α-quartz SiO2 in P3221, #154, As incorporated on the Si sublattice next to N incorporated on the O sublattice, charge -1, spin 1/2, about C1 symmetry, nucleus: O with 1 Si at 1.61 Å and 1 As at 1.80 Å, 1.8 Å from the atom with the most spin by DFT-HSE06 (remark: this charge is never the stable one) -> principal ¹⁷O hyperfine value (smallest in size) -51.3 MHz, principal ¹⁷O hyperfine value (middle in size) -51.7 MHz, principal ¹⁷O hyperfine value (largest in size) -64.5 MHz, core-polarization part of the isotropic ¹⁷O hyperfine coupling 2.07 MHz
amorphous mixed oxide of indium, gallium and zinc in the atomic proportions 2:1:2, O atom (bonded to 1 In, 1 Ga and 1 Zn; 3.39 Å from the defect) at an O vacancy holding one H (charge +1; as H on metal; the missing O was bonded to 3 In; nearest metals In at 2.1 Å, In at 2.1 Å, In at 2.6 Å, In at 3.3 Å and Zn at 3.5 Å) by HSE06 on r²SCAN geometries (remark: such values missed their lab check; a learned potential made the glass) -> quadrupole coupling C_Q of ¹⁷O 3.83 MHz
4H-SiC substrate with its polar faces covered by nitrided SiO2, O vacancy (charge +2; 2.0 Å into the amorphous SiO2 from the interface at the Si face (0001) of 4H-SiC; nearest its centre are O at 1.6 Å, Si at 1.9 Å and C at 2.2 Å) in a stack by PBEsol on HSE06 geometries (remark: atoms' shifts narrowly missed their lab check; one small model of the interface; atoms move off their sites) -> initial-state C 1s binding-energy shift caused by the defect (one atom 3.4 Å from the defect's centre) 0.73 eV, initial-state Si 2p binding-energy shift caused by the defect (one atom 3.6 Å from the defect's centre, the lower in value of 2 sorts there) 0.52 eV, initial-state Si 2p binding-energy shift caused by the defect (one atom 3.6 Å from the defect's centre, the higher in value of 2 sorts there) 0.87 eV, initial-state C 1s binding-energy shift caused by the defect (one atom 3.8 Å from the defect's centre) 1.10 eV
defect complex V_O + 2 H near the heterointerface of an amorphous HfO2 film on amorphous InGa3Zn2O8, distance from interface 1 into the amorphous HfO2: 2.0 Å by DFT-r2SCAN (remark: one site in one model; one charge is only metastable; the same calculation in HSE06 missed its lab check) -> transition level above valence band of amorphous InGa3Zn2O8 (+2/0) 2.83 eV
c-BN, C incorporated on the B sublattice next to H in an interstitial position, most stable geometry for each charge state by DD-r²SCAN (remark: not checked against measurements) -> transition level above valence band (+1/0) 3.12 eV, pressure coefficient of the transition level's height above the valence band (+1/0) 4 meV/GPa, pressure coefficient of the transition level's depth below the conduction band (+1/0) 0 meV/GPa
corundum (Al2O3), C in an interstitial position, charge +2, atom: C with 3 O at 1.42 to 1.51 Å and 1 Al at 1.98 Å, part of the defect by HSE06 ΔSCF on r²SCAN geometries (remark: such values missed their lab check; metastable, as the same atoms form a lower defect) -> core-level C 1s binding-energy shift (relative to C on Al's site at charge +1) -2.84 eV
rutile TiO2 with 2 Ti replaced by Y and 1 oxygen vacancy in a supercell of 8 formula units, fully strained (110) epilayer on MoO2, lowest-energy configuration sampled, SG P1, axes as in ideal rutile, a ≤ b by r²SCAN+rVV10 (remark: not checked against measurements; the rutile cell is partly reconstructed; functionals give different space groups; for one orientation of the dopants) -> lattice constant a 4.833 Å, lattice constant b 5.364 Å, lattice constant c 2.786 Å, volume per formula unit 35.37 Å³, largest deviation of a cell angle from 90° 11.1 degrees
InGaZnO4 in P2/m, #10, Al incorporated on the Ga sublattice next to N incorporated on the O sublattice, Ga and Zn ordered in rows, charge +2, spin 1/2, on the O site with 2 Ga and 2 Zn at a mean 1.99 Å, about Cs symmetry, nucleus: Zn with 3 O at 1.97 to 1.98 Å and 1 N at 2.12 Å, 2.12 Å from the atom with the most spin, mean of 2 alike by DFT-HSE06 (remark: the isotropic part lacks core polarization) -> principal ⁶⁷Zn hyperfine value (smallest in size) 13.6 MHz, principal ⁶⁷Zn hyperfine value (middle in size) 14.6 MHz, principal ⁶⁷Zn hyperfine value (largest in size) 28.0 MHz
clean TiN(100), surface Ti atom (bonded to 5 N, and to 2 N of the adsorbate; 0.2 Å above the adsorbate-free surface's top heavy atom) beside intact adsorbed N2O, coverage 0.86 × 10¹⁴ cm⁻² by r²SCAN ΔSCF on r²SCAN+rVV10 geometries (remark: its lab check passed, but had no case like this; at best metastable, as a reacted form is lower) -> core-level Ti 2p3/2 binding-energy shift (relative to the substrate's own line) 0.35 eV, initial-state part of the Ti 2p3/2 shift (relative to the substrate's own line) 0.23 eV, final-state (screening) part of the Ti 2p3/2 shift (relative to the substrate's own line) 0.12 eV
MoSi2 in I4/mmm, #139, Mo on the Si site by r²SCAN + dilute-defect thermodynamics (remark: not checked against measurements; it's magnetic in only some functionals) -> effective formation energy at low temperature (stoichiometric crystal) 5.17 eV
protonolysis reaction Zn(CH3)2(g) + HCOOH(g) → Zn(HCOO)(CH3)(g) + CH4(g) by ωB97X-D3(BJ) -> Zn-O distance (new bond in the first product) 2.07 Å, Zn-O Mayer bond order (new bond in the first product) 0.88, Hirshfeld charge on the Zn in the first product 0.56 e, H-C distance (new bond in the second product) 1.10 Å, H-C Mayer bond order (new bond in the second product) 1.00
amorphous HfO2 with 6.7 OH per nm², Hf atom (in Cl3Hf; bonded to 3 Cl, and to 2 O of the surface) of the adsorbed product of the step O-H* + HfCl4 → O-HfCl3* + HCl, coverage 0.84 per nm² by r²SCAN+rVV10 (remark: one small patch, and a learned potential made the glass; the product may have lower forms) -> shortest bond length Hf-Cl 2.35 Å, longest bond length Hf-Cl 2.47 Å, shortest bond length Hf-O (to the surface) 1.86 Å, longest bond length Hf-O (to the surface) 2.12 Å, height above the adsorbate-free surface's top heavy atom 0.4 Å
the reaction cyclo[CCHCH2CHCHCH]* → cyclo[CCHCHCHCHCH]* + H* on Co(0001) by rev-vdW-DF2 -> C-H distance in the transition state (breaking bond) 1.41 Å, magnitude of the transition state's imaginary frequency (rigid slab) 807 cm-1, net Bader charge on the adsorbate in the transition state -0.88 e, zero-point correction to the forward barrier -0.17 eV
PtSi(011) surface step from NH3* + Cl* to NH2* + HCl* (terminating layer Si, crystal axes b < a < c) by rev-vdW-DF2 (remark: not checked against measurements) -> reaction energy (each species adsorbed separately) 1.34 eV
Ge(100)-(2×1) with the dangling bond of each dimer atom saturated by H, band of the rock of CH3 bonded to N (mixed with the N-C stretch of CH2 bonded to C and N; the higher in wavenumber of 2 such; 3 modes per cell) at the reacting site after the step Ge-H* + Hf(NEtMe)4 → Ge-Hf(NEtMe)3* + HNEtMe, supercell cross-section 1.3 nm² by DFT-PBEsol (remark: the product may have lower forms) -> harmonic wavenumber (intensity-weighted mean) 1232 cm-1
SiCl4 adsorbed on bare monoclinic ZrO2(001), coverage 0.93 per nm², reacted: split into SiCl3 (on O and Zr) and Cl (on Zr), 1 Si-Cl bond opened by RPBE-D3//r²SCAN+rVV10 (remark: not checked against measurements; the surface is metastable, as it has a lower form; other products may be lower) -> reactive adsorption energy from the gas (negative if exothermic) -2.54 eV
rutile SnO2 in P42/mnm, interstitial Mo by r²SCAN with HSE06 band edges (remark: a lower state may be missing; less sure for a partly filled d or f shell; an unsure finite-size correction; a charge may not be stable; the host's gap may be too narrow; the guest may have taken a host atom's site) -> transition level above valence band (+5/+4) 1.35 eV, transition level below conduction band (+5/+4) 1.50 eV, transition level above valence band (+4/+3) 1.41 eV, transition level below conduction band (+4/+3) 1.45 eV
amorphous In-Ga oxide (In:Ga = 2:1), O atom (bonded to 2 In and 1 Ga at 1.86 to 2.13 Å) (the higher in coupling of 2 such), defect-free, quenched sample 1 by HSE06 on r²SCAN geometries (remark: such values missed their lab check; a learned potential made the glass) -> quadrupole coupling C_Q of ¹⁷O 6.03 MHz
4H-SiC in P63mc, #186, O incorporated on the C sublattice next to a Si vacancy defect, 4H polytype, charge -1, spin 1/2, on the hexagonal site of C and the quasi-cubic site of Si, about C1 symmetry, nucleus: O with 3 Si at 1.83 Å, part of the defect, 3.52 Å from the atom with the most spin by r²SCAN on HSE06 geometries -> quadrupole coupling eQVzz/h of ¹⁷O 6.88 MHz, net spin on the atom (in its Voronoi cell) 0.003 electrons
the aqueous conversion of [TiF2(OH)2(H2O)2] (distorted octahedral, singlet) to [TiF2(OH)2(H2O)] (trigonal bipyramidal, singlet), balanced by liquid water by ωB97M-V/SMD//B3LYP-D4 with no outer waters (remark: not checked against measurements) -> standard Gibbs energy change at 25 °C 6.6 kJ/mol
clean ruthenium (0001) surface, reaction Ru(tmm)(CO)3 → Ru(tmm)(CO)2* + CO* (Ru(tmm)(CO)3 = tricarbonyl(trimethylenemethane)ruthenium) at a full inhibitor layer of trimethoxy(propyl)silane (bound by Si(nPr)(OMe)3 → SiC6H15O3* + ½ H2; 1.9 per nm²), less one molecule per cell,, 1.57 nm² periodic slab, gas held at 10 Pa by transition-state theory on optB88-vdW//r²SCAN+rVV10 (remark: not checked against measurements; other bonds change too; with estimated vibrations) -> log10 of the reverse rate constant in s⁻¹ (250 °C) 11.5, log10 of the reaction probability per collision (250 °C) 0.0
gaseous GeH2(AsH3)⁺, doublet, cation of: (arsine)dihydridogermanium by ωB97X-D3(BJ) -> zero-point energy 1.092 eV, lowest harmonic wavenumber 114 cm-1, highest harmonic wavenumber 2406 cm-1
COOH(ads) → CO(ads) + OH(ads) on Al3Ta(110) with Al termination by optB88-vdW//rev-vdW-DF2 (remark: not checked against measurements) -> reaction energy (each species adsorbed separately) -0.86 eV
Al3Sc in Pm-3m, #221, Al-site Mo at the (111) superlattice intrinsic stacking fault, R = 1/3[-1-12] by RPBE on r²SCAN geometries (remark: not checked against measurements) -> segregation energy (on the site nearest the fault plane, negative if bound) -0.209 eV
isolated Be⁰–Ne⁰ atom pair, lowest-energy state found, with respect to the isolated atoms by scalar-relativistic PBE0 (remark: not checked against measurements) -> interaction energy (0.25 Å apart) 638.7 eV, interaction energy (0.3 Å apart) 439.9 eV, interaction energy (0.35 Å apart) 322.4 eV, interaction energy (0.4 Å apart) 247.5 eV, interaction energy (0.45 Å apart) 190.9 eV, interaction energy (0.5 Å apart) 144.6 eV
gas-phase dissociative ionization e⁻ + ReO2(NMe2) → ReO(NMe2)⁺ + O + 2 e⁻ by PBE0-D3(BJ)//ωB97X-D3(BJ) (remark: not checked against measurements) -> thermochemical threshold energy at 0 K 14.35 eV
anatase cell of 8 TiO2 units with scandium replacing 1 of the titanium atoms and 1 H in the interstices, most stable configuration found, cell and ions fully relaxed, Cm symmetry by HSE06 on r²SCAN+rVV10 geometries (remark: not checked against measurements) -> calculated band gap 3.73 eV
CH3C(O)OOH + Ge(OH)(GeH3)2(SiH3) reaction yielding CH3COOH + Ge(OH)(GeH3)2(OSiH3) in water, un-ionized molecules at 1 M in pure water, without explicit solvation by DLPNO-CCSD(T)/CBS//B3LYP-D4 plus ωB97M-V/SMD solvation (remark: checked against only a few measurements) -> Gibbs energy of reaction at 25 °C -450.6 kJ/mol
Si (Fd-3m) with As on 0.463% of the Si sites (2.3×10²⁰ cm⁻³), periodic array of neutral dopants, at the undoped r2SCAN lattice, no spin-orbit coupling by TASK on r²SCAN geometries (remark: not checked against measurements) -> Fermi level above the conduction band edge (undoped host with as many electrons in rigid bands) 0.123 eV, density of states at the Fermi level (undoped host with as many electrons in rigid bands) 3e+21 per eV per cm³
amorphous Ga-Zn oxide (Ga:Zn = 1:5), O atom (bonded to 1 Ga and 3 Zn; 3.68 Å from the defect) at interstitial H (charge -1; as a hydroxyl; nearest metals Zn at 2.4 Å, Zn at 2.4 Å, Zn at 2.4 Å, Ga at 2.9 Å and Zn at 2.9 Å) by LAK on r²SCAN geometries (remark: such values missed their lab check; a learned potential made the glass; metals trap two of the electrons, and in HSE06 such forms are almost never as stable as charge +1) -> quadrupole coupling C_Q of ¹⁷O 3.20 MHz
TaF5 on a distorted clean cubic TaN(100) surface, not dissociated, surface concentration 0.65E14 cm-2 by rev-vdW-DF2 (remark: distant slab atoms move, so it may depend on the cell's size; the thin slab distorts; the surface is metastable, as it has a lower form) -> shortest bond from adsorbate Ta to surface N 2.11 Å
Al/Ta co-doped orthorhombic Pbcn HfO2 with 12.5% Al and 12.5% Ta on the cation sites, zero stress, one Hf24Al4Ta4O64 special quasirandom structure (SQS) by DFT (LDA) (remark: not checked against measurements) -> shortest edge of the pseudocubic cell 4.808 Å, middle edge of the pseudocubic cell 5.067 Å, longest edge of the pseudocubic cell 5.576 Å